Compound	Space group	System	Theory	Remark	Result
bare (0001)-oriented Ru	-	band of the symmetric Ru-C stretch of CH3 bonded to three Ru (3 modes per cell) at the reacting site after the step AlMe2* → AlMe* + Me* (earlier: AlMe3 monomer dissociates at its bond to Me), cell area 1.0 nm²	r2SCAN+rVV10	not checked against measurements; one Me had left the Al atom beforehand, which the equation doesn't show; the product may have lower forms	IR intensity per cell with the field normal to the surface 1.0 km/mol
GaAs(110) + 5.9 H/nm² (adsorbed on the bare surface)	-	1.35 nm² surface cell	HSE06//r2SCAN+rVV10	r2SCAN+rVV10 missed its lab check on level shifts	valence band maximum of the slab's upper half relative to vacuum -5.22 eV; LUMO energy of the top half of the slab with respect to the vacuum level -3.35 eV
gaseous Se(NEt2)(OH)	-	name: (diethylamido)(hydroxo)selenium	ωB97M-V//ωB97X-D3(BJ)	not checked against measurements; the ion is at best metastable	first adiabatic ionization energy 7.57 eV
ordered AlSb$_{0.125}$As$_{0.875}$	F$\bar{4}$3m	Ru$_\text{i}$, alloy with an ordered atomic arrangement	DD-RSH-CAM	a lower state may be missing; this method missed its lab check on levels	zero-phonon line (ZPL) for electron capture at q = +1 1.05 eV; relaxation energy for electron capture in charge state +1 0.16 eV; average phonon energy ⟨ħω⟩ for electron trapping at a defect of charge +1 34 meV; lower-bound estimate of the Huang–Rhys parameter S for electron trapping in charge state +1 4.7; classical electron capture barrier ΔE$_{b}$ (initial charge +1) 1.24 eV; free-to-bound emission peak (radiative electron capture, initial q = +1) 0.89 eV
clean α-Al$_{2}$O$_{3}$(1$\bar{1}$02) surface	-	ordered monolayer of the sulfonic acid C8H18O3S (R-SO3H → RSO3* + H*, R = octyl, H* on a surface anion), coverage 4.11 molecules nm⁻², 1 per surface cell	rev-vdW-DF2	this kind of calculation missed its lab check	adlayer thickness from the outermost atom of the uncoated surface to that of the adsorbates, disregarding hydrogen 10.1 Å
tetragonal zirconium oxide	-	C$_\text{i}$, chemical potentials referenced to the elemental phases	HSE06	a lower state may be missing; not checked against measurements	formation energy in the -2 charge state with the Fermi level at the valence band maximum 13.10 eV
amorphous 2:1:3 indium-gallium-zinc oxide	-	O atom (bonded to 1 Ga and 3 Zn; 2.92 Å from the defect) at interstitial H (charge +1; as a hydroxyl; nearest metals Ga at 2.4 Å, Zn at 2.6 Å, Zn at 2.7 Å, In at 2.7 Å and Ga at 3.0 Å)	r²SCAN	not checked against measurements; a learned potential made the glass; without the cell's charged background, about 0.2 eV higher per unit of positive charge; with the core hole its sign may differ	initial-state O 1s core-level binding energy shift relative to the O average in the defect-free film 0.51 eV; change in the atom's initial-state O 1s binding energy on introducing the defect 0.33 eV
reactant complex of the gas-phase abstraction Ni(tmeda)Cl2 + O → Ni(CH3N(CH2)CH2CH2N(CH3)CH3)Cl2 + OH	-	triplet; tmeda: tetramethylethylenediamine	PBE0-D3(BJ)//ωB97X-D3(BJ)	not checked against measurements; spin-contaminated	enthalpy relative to the separated reactants at 298 K -80.1 kJ mol⁻¹